Cl (Pbca) | LDA (remark: doubtful: it relaxed to a cell whose proportions differ from the given one's by over 8%) | hole effective mass (harmonic mean over directions): 1.885 m_0